First-principles data

PBEsol predicts that Si: silicon with 1 As, 2 N and 1 H added, in charge state +1, structure e99c95 has an energy relative to the starting structure of -0.74 eV.